First-principles data

r2SCAN+U+rVV10 run on ZrFe₂I₈ (C2/m, no. 12) finished: electron density of states mass = 7.1 m_e, effective density of conduction states at 300 K = 4.8e+20 per cm³, distance to the next conduction band of its spin = 0.18 eV, hole mass = 2.2 m_e, hole density of states mass = 3.2 m_e, effective density of valence states at 300 K = 1.4e+20 per cm³